Computed values

When the (001) surface of Cs3H2F (Immm) (6.5 Å film) is calculated with HSE06 hybrid DFT, the CBM depth below vacuum is 0.80 eV.
We ran HSE06 hybrid DFT on a (10-11)-oriented surface of Ta<sub>6</sub>NbCo<sub>6</sub> (R-3m) (12.6 Å film) and found that its work function is 4.24 eV.
We ran r²SCAN+SOC on a neutral Sc vacancy in Sc3PtGa5 (P-62m) (27-atom cell, from the pure elements) (remark: doubtful: it includes the strain energy of another functional's geometry) and found that its E<sub>form</sub> is 3.37 eV.
When a V<sub>Cu</sub><sup>0</sup> center (site 2 of 3) in Cu<sub>3</sub>Si (C2/m) (32-atom cell) is calculated with r2SCAN meta-GGA, the average outward displacement of the defect's nearest neighbors is -0.031 angstrom and the max. displacement of host atoms is 0.047 angstrom.
We ran PET-OMat-S (machine-learned potential) on C substituting for Be in zinc-blende BeS (F-43m) (1 in 27) and found that its substitution energy E<sub>sub</sub> is 6.99 eV.
When a (10-10) slab of CrRh<sub>2</sub> (about 12 Å thick, with Pd for the outermost Rh) is calculated with r2SCAN meta-GGA, the net magnetization is 0.75 μB per atom.
When a V<sub>In</sub><sup>0</sup> center (site 2 of 4) in In<sub>6</sub>P<sub>5</sub>As (Pmm2) (24-atom cell, from the pure elements) is calculated with PET-OMat-S (machine-learned potential), the E<sub>form</sub> is 4.05 eV.
When a P<sub>Sb</sub> center (site 3 of 3) in ordered InAs<sub>0.5</sub>Sb<sub>0.5</sub> (Pm) (1 in 6) is calculated with r2SCAN meta-GGA, the substitution energy E<sub>sub</sub> is -0.22 eV.
When an Ag<sub>Pd</sub><sup>0</sup> center (next to 4 Ag and 8 Pd) in Pd<sub>6</sub>NiAg (P4/mmm) (32-atom cell) is calculated with DFT (PBEsol), the average outward displacement of the defect's nearest neighbors is 0.011 angstrom and the max. displacement of host atoms is 0.016 angstrom.
We ran DFT-LDA on YNbSi (P4/nmm) and found that its mean density of states in a window of roughly ±0.2 eV centred on E<sub>F</sub> is 1.050 states/eV per atom.
When AcGaF<sub>6</sub> (R-3m) is calculated with r²SCAN+D4, the cell volume per atom is 12.7 Å³/atom.
We ran r²SCAN+rVV10 on a (1 1 0)-oriented surface of BeTlCl<sub>3</sub> (C2/m) (20.4 Å film) and found that its surface energy γ is 0.23 J/m2.
When a (10-11)-oriented surface of Pd<sub>2</sub>Ni<sub>2</sub>Zn<sub>3</sub> (R-3m) (7.0 Å film) is calculated with TM, the mean density of states in a window of roughly ±0.2 eV centred on E<sub>F</sub> is 0.532 states/eV per atom.
We ran DFT (PBEsol) on a (110) film of Y4RuCu3 (about 7 Å thick, with Ni for the outermost Cu) and found that its work function is 3.45 eV.
When Al2Ga3P2As3 (Cm) is calculated with WC (remark: doubtful: it includes the strain energy of another functional's geometry), the formation enthalpy is -0.41 eV/atom.
When Nb substituting for Cr in V4CrMn3 (P4/mmm) (1 in 4) is calculated with SevenNet-l3i5 (machine-learned potential), the substitution energy E<sub>sub</sub> is 1.17 eV.
When a (0 0 1)-oriented surface of LaPdIn<sub>2</sub> (Cmcm) (14.9 Å film) is calculated with HSE06 hybrid DFT, the work function is 3.88 eV.
When a (10-10)-oriented surface of Ca<sub>3</sub>PdIn<sub>3</sub>Sn<sub>2</sub> (P-62m) (6.5 Å film) is calculated with r2SCAN meta-GGA, the work function is 3.74 eV.
We ran RS-DDH on Cl<sub>6</sub>K<sub>2</sub>NaSb (No. 146) and found that its computed widest band gap in the vicinity of the Fermi level is 5.477 eV and its computed HOMO-LUMO energy gap ΔE<sub>HL</sub> is 5.477 eV.
When Zr<sub>2</sub>Ni<sub>2</sub>In (Cmmm) is calculated with SevenNet-l3i5 (machine-learned potential), the formation enthalpy is -0.48 eV/atom.
When BeP<sub>2</sub> (C2/c) is calculated with HSE12s, the computed widest band gap in the vicinity of the Fermi level is 1.533 eV and the computed HOMO-LUMO energy gap ΔE<sub>HL</sub> is 1.533 eV.
We ran DFT (PBEsol) on a (11-20)-oriented surface of Nb<sub>4</sub>InB<sub>2</sub>P (P-6m2) (4.9 Å film) and found that its computed E<sub>gap</sub> is 0.00 eV.
We ran DFT (PBEsol) on a (1 0 0)-oriented surface of NbCu<sub>2</sub> (I4/mmm) (4.1 Å film) and found that its surface energy γ is 2.34 J/m2.
When the (100) surface of SrMg2SnSi (I4mm) (4.6 Å film) is calculated with r2SCAN meta-GGA, the mean density of states in a window of roughly ±0.2 eV centred on E<sub>F</sub> is 0.326 states/eV per atom.
We ran r2SCAN meta-GGA on SrMg<sub>5</sub>Zn<sub>2</sub> (Immm) and found that its mean density of states in a window of roughly ±0.4 eV centred on E<sub>F</sub> is 0.440 states/eV per atom.
We ran r2SCAN meta-GGA on a (0 0 1)-oriented surface of LaRhSi<sub>2</sub> (Cmcm) (4.2 Å film) and found that its mean density of states in a window of roughly ±0.2 eV centred on E<sub>F</sub> is 0.785 states/eV per atom.
We ran mBEEF on the (001) surface of La2GaTe (Cmcm) (17.4 Å film) and found that its work function is 2.85 eV.
When a Cr<sub>W</sub> center in WPd<sub>3</sub>Cu<sub>2</sub> (P4/mmm) (1 in 4) is calculated with HSE06 hybrid DFT, the mean density of states in a window of roughly ±0.4 eV centred on E<sub>F</sub> is 0.399 states/eV per atom, the spin polarisation in the vicinity of the Fermi level is -5.51 % and the maximum local spin moment is 3.442 μB.
We ran AM05 on a Pb<sub>Mg</sub> center in antifluorite Mg<sub>2</sub>Si (1 in 16) and found that its computed HOMO-LUMO energy gap ΔE<sub>HL</sub> is 0.000 eV.
When MnIn (P4/mmm) is calculated with PBEsol+SOC, the computed E<sub>gap</sub> is 0.00 eV.
When NbPd3 (P63/mmc) is calculated with vdW-DF3-opt2, the formation enthalpy is -0.43 eV/atom.
We ran r²SCAN+rVV10+SOC on the (10-10) surface of BeZn2STe2 (P63mc) (3.5 Å film) and found that its ionization energy is 5.40 eV.